DFT results

Compound & Case & Method & Bader net atomic charge of the reacting Ti at the saddle point [e] & Bader net atomic charge of the reacting O at the saddle point [e] & Bader net atomic charge of the reacting Mo at the saddle point [e] & Bader net atomic charge of the reacting F at the saddle point [e] \\
\hline
pristine TiN(100) & reaction [C5H7O2]* + MoOF4 → F* + [C5H7O2]MoOF3* at a full inhibitor layer of acetylacetone (enol) (bound by Hacac → C5H7O2* + ½ H2; 3.4 per nm²), 1.78 nm² cell & r²SCAN+rVV10 & 2.07 & -1.19 & 2.62 & -0.70 \\